The band of the umbrella of CH3 bonded to N (2 modes per cell) at the reacting site after the step O-HfCl3* + Me2NNH2 → O-HfCl2(NHNMe2)* + HCl (earlier: HfCl4 binds at O-H and loses Cl as HCl) on SiO₂(101) (α-cristobalite, 4.9 single silanols/nm²) (1.6 nm² surface cell) was studied in r2SCAN+rVV10 (remark: not checked against measurements; the product may have lower forms), where its absolute IR intensity A per cell (E-field perpendicular to the surface) equals 2.0 km/mol.